Calculated properties

1. ScInTe3 [#156]: HSE06, on optB86b-vdW's cells HSE06 band gap change under 1% in-plane tensile strain 110 meV